First-principles data

Formula & Functional & Remark & E$_{seg}$ relative to the same defect in bulk NiSi$_2$ (negative = bound) [eV] \\
\hline
diffusion of the pair of substitutional B and a vacancy on Si sites along the Σ11 (113)[1-10] symmetric tilt grain boundary in fluorite NiSi2 & DFT-r2SCAN & not checked against measurements & -1.07 \\